We ran Boltzmann transport at a constant relaxation time (r2SCAN's bands fitted to HSE06's, with spin-orbit coupling) on cubic mercury(II) telluride (F4̄3m, cubic) and found that its p-type PF_max (300 K, τ = 10 fs) is 3.8 μW/(cm K²), its (S²σ)_max for hole doping along the highest-PF axis (CRTA, τ = 10 fs, T = 300 K) is 3.8 μW/(cm K²), its intrinsic (undoped) thermoelectric power at 300 K is -61 uV/K, its inertial (conductivity) effective mass at 300 K with 10²⁰ holes/cm³ is 0.48 m0, its thermopower at 300 K for hole doping of 10²⁰ cm⁻³ within the constant scattering time approximation is 78 uV/K and its p-type PF_best/PF_worst at 300 K and the optimal doping for the best axis is 1.0.
When Sn3Ge (P2/c) (temperature: 300, bands: hse06, doping: 20) is calculated with Boltzmann transport at a constant relaxation time (r2SCAN's bands fitted to HSE06's, with spin-orbit coupling), the p-type PF_max (300 K, τ = 10 fs) is 3.2 μW/(cm K²), the (S²σ)_max for hole doping along the highest-PF axis (CRTA, τ = 10 fs, T = 300 K) is 13.9 μW/(cm K²) and the p-type PF_best/PF_worst at 300 K and the optimal doping for the best axis is 8.2.
When rhombohedral BiCuTe₂ (bismuth copper telluride) (R3m, rhombohedral) (temperature: 300, bands: hse06, doping: 20) is calculated with Boltzmann transport at a constant relaxation time (r2SCAN's bands fitted to HSE06's, with spin-orbit coupling), the p-type PF_max (300 K, τ = 10 fs) is 9.1 μW/(cm K²), the (S²σ)_max for hole doping along the highest-PF axis (CRTA, τ = 10 fs, T = 300 K) is 11.6 μW/(cm K²) and the p-type PF_best/PF_worst at 300 K and the optimal doping for the best axis is 1.3.